Computed values

| crystal | space group | system | functional | remark | result |
|---|---|---|---|---|---|
| the gas-phase ligand exchange TiH2I2 + BH3 → TiH3I + BH2I | - | - | PW6B95-D3(BJ)//ωB97X-D3(BJ) | not checked against measurements | ΔH_rxn at 298 K 123.7 kJ/mol |
| amorphous In-Zn oxide (In:Zn = 5:1) | - | In atom (bonded to 6 O; 3.67 Å from the defect) at interstitial H (charge +1; as a hydroxyl; nearest metals Zn at 2.4 Å, In at 2.6 Å, Zn at 2.7 Å, In at 2.7 Å and In at 2.8 Å) | HSE06 on r2SCAN geometries | such values missed their lab check, which had only other elements; a learned potential made the glass; the sign means little, as η is near 1 | nuclear quadrupole interaction constant C_Q(¹¹⁵In) 126 MHz |
| Mo(CH₂CHCHCH₂)₃(ads) on O-precovered Mo(110) with an O areal density of 9.1 × 10^14 cm⁻² | - | lateral cell area: 1.75 nm² | rev-vdW-DF2 | - | net charge of the adsorbed species by Bader analysis -1.08 e; work function change upon adsorption, ΔΦ -0.92 eV; wavenumber of the stiffest harmonic adsorbate mode 3143 cm-1 |
| reaction Ir(C2H4)2(Cp)* → Ir(C2H4)(Cp)* + C2H4* on Ir(100) | - | - | harmonic transition-state theory on RPBE//rev-vdW-DF2 | - | log10 k_fwd (s⁻¹) at 200 °C 0.6; log10 k_fwd (s⁻¹) at 300 °C 3.1; log10 k_fwd (s⁻¹) at 400 °C 4.9; base-10 logarithm of the reactive sticking coefficient at 300 °C -15.2 |
| a-In-Ga-O (cation ratio In:Ga = 1:5) | - | 12 O atoms (those within 4 Å of the defect) at an O vacancy (charge 0; the missing O was bonded to 1 In and 2 Ga; nearest metals Ga at 1.4 Å, In at 1.7 Å, Ga at 2.6 Å, Ga at 3.5 Å and Ga at 3.5 Å) | r²SCAN | not checked against measurements; a learned potential made the glass; includes a lasting rearrangement of the glass | average initial-state O 1s core-level binding energy shift relative to the same atoms in the defect-free structure -0.06 eV |
| zirconium | P6₃/mmc | Zn at an interstitial site | r²SCAN | - | local magnetic moment on Zn 0 μB; defect relaxation volume 18.6 Å^3; d_min(Zn-Zr) 2.52 angstrom |
| hydroxylated (1̄11) surface of monoclinic HfO₂ (2.3 terminal OH/nm², 2.3 bridging OH/nm², 2.3 H₂O/nm²) | - | F atom (bonded to 2 Hf of the surface) of reacted F2 (split into 2 × F (on Hf)), surface concentration Γ = 0.76 nm⁻² | r2SCAN on r2SCAN+rVV10 geometries | other products may be lower | Bader atomic charge q(F) in the electronic ground state -0.78 e; F Bader charge (core-hole state, incl. hole charge) -0.03 e; gain in QTAIM electron population of the adsorbate due to the core hole (exaggerates the charge transfer) 0.24 |
| tungsten mononitride | Pm3̄m | Fe at the W position, chemical-potential range limited by precipitation of the pure elements or by vacancies forming spontaneously, without other compounds as competing phases | r²SCAN | not checked against measurements | heat of solution of bulk iron at the W-rich limit 1.72 eV; heat of solution of bulk iron at the N-rich limit 0.76 eV |
| bare NiSi(010), in the setting Pnma, whose b is the shortest axis | - | Si atom (bonded to 2 Cl, and to 2 Si of the surface) of intact adsorbed SiCl2, coverage 0.89 per nm² | r2SCAN+rVV10 | the thin slab distorts; the surface is metastable, as it has a lower form; at best metastable, as a reacted form is lower | minimum bond distance r_min(Si–Cl) 2.06 angstrom; Si-Cl bond length (max) 2.15 angstrom; shortest bond length Si-Si (to the surface) 2.32 Å; longest bond length Si-Si (to the surface) 2.38 Å; vertical position with respect to the top non-H surface atom prior to adsorption 1.7 angstrom |
| oxidation of the Ge–Ge bond in the Ge model cluster Ge(OH)F₂-GeH₃ by aqueous H₂O₂ | - | stepwise oxidative pathway, 1 M etchant, 3 added explicit waters | ωB97M-V/SMD//B3LYP-D4 | this method missed its lab check | relative electronic energy of the product complex (separated reactants set to zero) -417.5 kJ/mol |
| atomic Cu adsorbed on Al-terminated θ-CuAl2(001) precovered with 6.2 C2H5 per nm² | - | lateral cell area: 1.46 nm² | rev-vdW-DF2 | this method missed its lab check on clean surfaces; the surface itself rearranges; the layer rearranges into a lower form than its reference; an adsorbed atom has sunk below the surface | E_form relative to bulk Cu -0.07 eV; E_ads − E_ads(clean surface), positive if weaker -0.47 eV |
| Ir(111)/w-Al₀.₈₆Sc₀.₁₄N(0001)/Ir(111) capacitor in short circuit | - | monodomain ferroelectric 8 cation layers thick, fcc Ir strained to be commensurate with it, less abundant cation ordered into zigzag chains, sharp interfaces | r2SCAN+rVV10 | this method missed its lab check; includes any change in the interface's bonding | change in electron Schottky barrier height on polarization reversal (P away from minus toward the electrode) -0.30 eV; effective electrode screening length (λ_eff) -0.010 angstrom |
| Sn segregant at the Ti-terminated Ir(111)/TiN(111) coincidence interface | - | interfacial solute density of one atom per 1.02 nm², 16:13 surface cells in coincidence at 13.9°, TiN side strained by 0.8% and 0.8% | PBEsol | the same calculation in r2SCAN missed its lab check; an idealized interface, with no sites tried inside the TiN; the conductor would break within itself first | change in Griffith work of interfacial separation per solute atom (Rice-Wang, negative if embrittling), solute on the iridium fracture surface -2.01 eV |
| Si(111), with one H on each top Si atom | - | etch step (*Si)3SiI + I2(g) → (*Si)2SiI2 + *SiI (I2 breaking the Si-Si back bond), 1.15 nm² cell | r2SCAN+rVV10 | not checked against measurements | reactant adsorption energy (negative if bound) -0.36 eV |
| pristine (100) facet of MgO | - | recoil ejection of O from the surface, O recoil of 13.41 eV, one trajectory, polar 50° from the outward normal, azimuth random among open directions, O outermost with 5 bonds to surface Mg atoms, 1.41 nm² cell, 0 K | r2SCAN molecular dynamics | - | E_kin,⊥ of the O atom at 55.8 fs 1.48 eV; E_kin,⊥ of the O atom at 67.3 fs 1.22 eV |
| the reaction Sc(Me-amd)3* → Sc(Me-amd)2* + Me-amd* on Al/Sc-terminated Al3Sc(111) precovered with 10.3 Sc per nm² | - | 2.03 nm² cell, Me-amd: N,N'-dimethylacetamidinate | harmonic transition-state theory on r2SCAN+rVV10//rev-vdW-DF2 | the same calculation in rev-vdW-DF2 missed its lab check on clean surfaces' barriers; the surface itself rearranges; may include the slab's own magnetism; the program warned about an electronic state; may be too fast, as any rise to the separated fragments isn't counted | log10 k_fwd (s⁻¹) at 200 °C 10.4; log10 k_fwd (s⁻¹) at 300 °C 10.8; log10 k_fwd (s⁻¹) at 400 °C 11.1; base-10 logarithm of the reactive sticking coefficient at 300 °C 0.0 |
| the reaction Ru(hfac)2(CO)2* → Ru(hfac)(CO)2* + hfac* on Ru(0001) precovered with 23.9 B per nm² | - | 1.59 nm² cell, hfac: hexafluoroacetylacetonate | RPBE//rev-vdW-DF2 | the surface itself rearranges; the search may have missed a lower arrangement of the layer; only an estimate, as no saddle converged; the reactant is unbound in this method, so this means little | forward activation barrier from the adsorbed reactant 1.19 eV |
| Ge(111) with a single hydrogen atom chemisorbed on each first-layer germanium atom | - | etch step (*Ge)Ge(OH)3 + HCl(g) → *GeH + GeCl(OH)3(g) (HCl breaking the last Ge-Ge back bond), 1.25 nm² slab model | r2SCAN+rVV10 | - | μ⊥(TS) − μ⊥(initial surface) per cell, positive toward the vacuum -0.33 e Å; charge q on the reacting Cl at the TS geometry by Hirshfeld partitioning -0.23 e; charge q on the reacting H at the TS geometry by Hirshfeld partitioning -0.02 e; change in supercell dipole along the outward surface normal, from the pre-reaction surface to the post-reaction surface free of gaseous products 0.08 e Å |
| α-Al2O3 | R-3c | C on Al's site next to Zr on Al's site, charge +1, spin 1/2, about C3 symmetry, nucleus: Al with 6 O at 1.77 to 2.21 Å, 3.0 Å from the atom with the most spin, mean of 3 alike | PBEsol on HSE06 geometries | this charge is never the stable one | Voronoi spin population of the atom 0.004 electrons |
| near-interface Ge vacancy in HfO₂/Ge(001) | - | on the Ge side, 7.5 Å from interface 1 (HfO₂ on the top (001) face of Ge), site with 4 Ge nearest neighbors | HISS | one site in one model; one charge is only metastable; includes a wider rearrangement of the stack; a nearby site is lower; a lower state of another sort isn't counted; the same calculation in HSE06 missed its lab check | +1/0 trap level above the germanium valence band edge -0.08 eV |
| amorphous mixed oxide of indium, gallium and zinc in the atomic proportions 10:1:1 | - | In atom (with a share of the trapped electrons; neighbours O at 2.08, 2.17 and 2.19 Å; nearest metal In at 2.93 Å; 2.66 Å from the defect) at interstitial H (charge -1; as a hydroxyl; nearest metals In at 2.6 Å, In at 2.6 Å, In at 2.7 Å, In at 2.8 Å and In at 3.1 Å) | HSE06 on r2SCAN geometries | such values missed their lab check, which had only other elements; a learned potential made the glass; it may ionize in a larger cell; metals trap two of the electrons, and in HSE06 such forms are almost never as stable as charge +1 | nuclear quadrupole interaction constant C_Q(¹¹⁵In) -380 MHz; η (EFG) 0.14 |
| antipolar orthorhombic (Pbca) HfO2 with Al on 6.25% of the cation sites and Nb on 6.25% of the cation sites | - | clamped to the polar phase's (001) plane at 0% biaxial strain, in its own lowest orientation, one quasi-random Hf28Al2Nb2O64 cell | PBEsol | not checked against measurements | calculated electronic band gap (counting any defect levels) 3.08 eV |
| N on O's site with added H near the interface of amorphous Al2O3 on amorphous InGaZnO4 | - | 0.6 Å into the amorphous InGaZnO4 from interface 2 | HSE06 | one site in one model; shallow levels aren't counted; the passivant doesn't stay bonded at the defect; includes a wider rearrangement of the stack; a more oxidized form may be more stable | stable charge state q at EF = EV (amorphous InGaZnO₄) 6 e; q at EF = E_CBM of amorphous InGaZnO₄ 0.00 e |
| BAs (F-43m) with Si on 3.12% of the B sites (1.1×10²¹ cm⁻³) | - | periodic array of neutral dopants, at the undoped r2SCAN lattice, no spin-orbit coupling | LAK on r2SCAN geometries | not checked against measurements | dopant-induced shift of the lowest CBM sublevel -0.127 eV; unfolded spectral weight of the lowest component of the split conduction band minimum 86 %; doping-induced energy shift of the second level from the bottom of the split CB edge manifold -0.070 eV; unfolding weight of the second CBM sublevel in order of increasing energy 12 % |